| formula | system | functional | remark | ratio of doped to pristine band group velocity at the Fermi level, with supercell folding corrected for | fraction of spectral weight remaining in the unfolded band at the Fermi surface (FS) [%] | contribution of carbon orbitals to the band on the Fermi surface (FS) [%] | band weight on replaced host atom (undoped, at FS) [%] |
|---|---|---|---|---|---|---|---|
| F-43m AlSb with [C_Sb] = 1.1×10²¹ cm⁻³ (6.25% of Sb sites) | periodic array of neutral dopants, at the undoped r2SCAN+rVV10 lattice, no spin-orbit coupling | DFT-r2SCAN | not checked against measurements | 0.99 | 79 | 0.7 | 5.4 |